CdTe [F-43m], cleavage on the (110) plane by DFT (r2SCAN) (remark: this method missed its lab check; leaves out plastic flow and lattice trapping) => minimum Griffith mode-I fracture toughness over crack-front directions 0.147 MPa m^0.5, Griffith K_Ic for the toughest crack-front direction 0.161 MPa m^0.5
Si-I, As at a substitutional site paired with Zn at a substitutional site, charge +1, spin 1, about C3v symmetry, nucleus: Si with 4 Si at 2.35 to 2.36 Å, 5.95 Å from the atom with the most spin, mean of 3 alike by r2SCAN on HSE06 geometries (remark: the ground state is unsure; probably depends on the cell's size; the isotropic part lacks core polarization) => Si-29 contact hyperfine constant -4.23 MHz, A_dip(²⁹Si) (A∥ = A_iso + 2A_dip) -1.66 MHz
amorphous Si3N4 with 4.3 NH2 and 4.3 NH per nm², bis(ethylcyclopentadienyl)ruthenium adsorbed on a full inhibitor layer of hexafluoroacetylacetone (enol) (bound by Hhfac + NH2* → C5HO2F6* + NH3; 1.7 per nm²), less one molecule per cell,, 1.16 nm² cell by HSE06-D3(BJ)//r2SCAN+rVV10 (remark: not checked against measurements; one patch of a glass that a learned potential made; the slab has a lower form) => non-dissociative adsorption energy (negative if bound) -1.27 eV
a-In-Ga-O (cation ratio In:Ga = 1:2), O atom (bonded to 1 In and 2 Ga; 3.91 Å from the defect) at an O vacancy holding two H (charge +2; as one H on metal and a hydroxyl; the missing O was bonded to 4 Ga; nearest metals Ga at 1.8 Å, Ga at 2.0 Å, Ga at 2.2 Å, Ga at 2.2 Å and Ga at 3.3 Å) by HSE06 on r2SCAN geometries (remark: such values missed their lab check; a learned potential made the glass) => ¹⁷O NMR quadrupolar coupling parameter C_Q 5.19 MHz